First-principles data

Task: estimate the vdW-DF3-opt2 result for a neutral Al-on-Ru antisite (next to 9 Al, 4 Cu and 1 Ru) in Ru3CuAl6 (space group Amm2) (30-atom cell).
Answer: density of states within about 0.4 eV of the Fermi energy 0.274 states/eV per atom

Task: estimate the AM05 result for Nb4VRu (space group P4/mmm).
Answer: density of states within about 0.4 eV of the Fermi energy 0.945 states/eV per atom

Q: What does r2SCAN give for a neutral Au vacancy (next to 1 Au, 1 In and 6 Sn) in PdAu$_3$In$_3$Sn$_3$ (space group P3m1) (30-atom cell)?
A: The density of states within about 0.4 eV of the Fermi energy is 0.346 states/eV per atom.

Task: estimate the r2SCAN+SOC result for a neutral Ga interstitial in Ca3Ga2Ge2 (space group Immm) (35-atom cell).
Answer: density of states within about 0.4 eV of the Fermi energy 0.263 states/eV per atom

Q: What does HSE06 give for substitutional P on the C site (next to 3 Si and 1 W) in WSi$_5$C$_6$ (space group P2) (1 in 12)?
A: The density of states within about 0.4 eV of the Fermi energy is 0.223 states/eV per atom.

Task: estimate the PBEsol result for In5CPN3 (space group Cm) (remark: doubtful: the cells may differ in a second way, such as a distortion that only some of them made, so their differences needn't come from the stated change).
Answer: density of states within about 0.4 eV of the Fermi energy 0.312 states/eV per atom

Q: What does HSE06 give for a neutral Co vacancy in ScCoCuSn (space group F$\bar{4}$3m) (32-atom cell)?
A: The density of states within about 0.4 eV of the Fermi energy is 0.496 states/eV per atom.

Task: estimate the WC result for substitutional La on the Ba site (site 1 of 2) in BaAlGe (space group P6$_3$/mmc) (1 in 16).
Answer: density of states within about 0.4 eV of the Fermi energy 0.495 states/eV per atom

Task: estimate the r2SCAN result for substitutional vanadium on the Cu site (site 1 of 3) in Cu$_2$C$_3$S$_3$ (space group P$\bar{1}$) (1 in 8).
Answer: density of states within about 0.4 eV of the Fermi energy 0.214 states/eV per atom, spin polarisation near the Fermi level 19.77 %, total spin moment m$_s$ of the cell 1.829 μB and maximum local spin moment 2.013 μB

Q: What does r2SCAN give for Pb substituting for Ru in B2 TiRu (space group Pm-3m) (6.25% Pb)?
A: The density of states within about 0.4 eV of the Fermi energy is 0.376 states/eV per atom.

Q: What does r2SCAN give for substitutional Ti on the Sc site in Ba$_3$Sc$_2$ZrO$_9$ (space group P$\bar{3}$m1) (1 in 4)?
A: The density of states within about 0.4 eV of the Fermi energy is 0.530 states/eV per atom, the spin polarisation near the Fermi level is -54.26 %, the total spin moment m$_s$ of the cell is 2.992 μB and the maximum local spin moment is 0.355 μB.

Task: estimate the PBEsol result for Ta$_3$Ti$_2$WRu$_6$ (space group Imm2).
Answer: density of states within about 0.4 eV of the Fermi energy 0.633 states/eV per atom and energy relative to the composition-weighted average of Ta$_5$WRu$_6$ and Ti$_5$WRu$_6$ in their Immm forms 26.55 meV atom⁻¹

Q: What does r2SCAN give for substitutional S on the Se site (next to 4 Sr and 2 Y) in Sr$_4$YSe$_5$ (space group I4/m) (1 in 15)?
A: The density of states within about 0.4 eV of the Fermi energy is 0.264 states/eV per atom.

Q: What does r2SCAN give for substitutional Co on the Ni site (next to 8 Cu and 2 Ni) in YNi$_3$Cu$_9$ (space group P$\bar{1}$) (1 in 6)?
A: The density of states within about 0.4 eV of the Fermi energy is 0.485 states/eV per atom, the spin polarisation near the Fermi level is -11.23 %, the total spin moment m$_s$ of the cell is 2.044 μB and the maximum local spin moment is 1.722 μB.

Task: estimate the rev-vdW-DF2 result for substitutional Lu on the Sc site in Sc$_2$NiAl$_8$ (space group P4/mmm) (1 in 8).
Answer: density of states within about 0.4 eV of the Fermi energy 0.328 states/eV per atom

Task: estimate the HSE06 result for a neutral Sc-on-Se antisite defect (next to 1 Ca and 5 Sc) in CaScSe$_2$ (space group P4/nmm) (32-atom cell).
Answer: density of states within about 0.4 eV of the Fermi energy 0.321 states/eV per atom

Q: What does PBEsol give for a neutral La-on-Ba antisite defect in Ba$_3$MgLa$_3$Se$_8$ (space group R$\bar{3}$m) (30-atom cell)?
A: The density of states within about 0.4 eV of the Fermi energy is 0.270 states/eV per atom.

Task: estimate the r2SCAN result for substitutional Mn on the Ti site in D022 titanium trialuminide (space group I4/mmm) (1 in 9).
Answer: density of states within about 0.4 eV of the Fermi energy 0.420 states/eV per atom, spin polarisation near the Fermi level 0.86 % and maximum local spin moment 2.918 μB

Task: estimate the rVV10 result for substitutional Mg on the Cu site (site 1 of 2) in Cu$_2$ZnSnO$_4$ (space group Pmm2) (1 in 8) (remark: doubtful: the cells may differ in a second way, such as a distortion that only some of them made, so their differences needn't come from the stated change).
Answer: density of states within about 0.4 eV of the Fermi energy 0.263 states/eV per atom

Q: What does TASK give for Hf$_4$TaSe$_5$Te$_5$ (space group P3m1) (remark: doubtful: the cell's symmetry or starting geometry may have kept it from a lower structure)?
A: The density of states within about 0.4 eV of the Fermi energy is 0.194 states/eV per atom.

Q: What does HSE06 give for Ti$_4$Mo$_3$Al$_9$ (space group P4/mmm)?
A: The density of states within about 0.4 eV of the Fermi energy is 0.445 states/eV per atom.

Q: What does r2SCAN give for a neutral Ni vacancy (site 3 of 3) in ZrNi$_5$Al$_4$ (space group P4/mmm) (40-atom cell)?
A: The density of states within about 0.4 eV of the Fermi energy is 0.552 states/eV per atom.

Q: What does LDA give for In substituting for Au in Pt3Au (space group P4/mmm) (25% In) (remark: doubtful)?
A: The density of states within about 0.4 eV of the Fermi energy is 1.126 states/eV per atom.

Q: What does rMS-RPBEl give for Cr4TiSe8 (space group P-3m1)?
A: The density of states within about 0.4 eV of the Fermi energy is 0.319 states/eV per atom, the spin polarisation near the Fermi level is 53.22 % and the maximum local spin moment is 3.054 μB.

Task: estimate the HSE06 result for a neutral Pd-on-Ta antisite defect in Ta$_2$Pd$_9$Au (space group P4/mmm) (24-atom cell).
Answer: density of states within about 0.4 eV of the Fermi energy 0.378 states/eV per atom

Q: What does HSE06 give for C substituting for N in La2NiN2 (space group I4/mmm) (1 in 10) (remark: doubtful: the average over energy may be far from the value at the Fermi level itself, and can even change the other way)?
A: The density of states within about 0.4 eV of the Fermi energy is 0.230 states/eV per atom.

Q: What does PBEsol give for substitutional In on the Sb site in Zr$_6$CuSb$_2$ (space group P$\bar{6}$2m) (16.7% In)?
A: The density of states within about 0.4 eV of the Fermi energy is 0.932 states/eV per atom.

Q: What does GAM give for FeNi$_6$Ga (space group P4/mmm)?
A: The density of states within about 0.4 eV of the Fermi energy is 0.793 states/eV per atom, the spin polarisation near the Fermi level is -53.04 % and the maximum local spin moment is 3.087 μB.

Q: What does r2SCAN give for substitutional Ni on the Al site in YPd$_2$Al$_3$ (space group P6/mmm) (1 in 18)?
A: The density of states within about 0.4 eV of the Fermi energy is 0.437 states/eV per atom.

Q: What does HSE06 give for a neutral Au vacancy (next to 3 Au, 3 Ga, 3 In and 1 Sn) in Au3InGaSn (space group P21/m) (24-atom cell)?
A: The density of states within about 0.4 eV of the Fermi energy is 0.307 states/eV per atom.

Q: What does HSE06 give for substitutional Ge on the Si site (site 4 of 7) in Si$_6$C (space group I$\bar{4}$m2) (4.17% Ge)?
A: The density of states within about 0.4 eV of the Fermi energy is 0.021 states/eV per atom.

Q: What does BLYP give for Sr$_2$Rh$_4$Ga$_3$Sn (space group P$\bar{4}$m2)?
A: The density of states within about 0.4 eV of the Fermi energy is 0.463 states/eV per atom.